{"formula": "α-cristobalite SiO2(101) with a single-silanol density of 4.9 nm⁻²", "case": "reaction O-H* + In(acac)3 → O-In(acac)2* + Hacac (first ligand exchange), A_cell = 1.63 nm²", "xc": "HSE06-D3(BJ)//r²SCAN+rVV10", "remark": "r2SCAN+rVV10 missed its lab check on barriers; a higher saddle may lie on the way", "reaction barrier with respect to the adsorbed initial state [eV]": 0.37, "barrier height measured from the separated reactants [eV]": -1.21, "Ea,rev (from adsorbed products) [eV]": 0.29, "overall energy barrier including desorption (largest rise from any state to a subsequent one) [eV]": 0.90}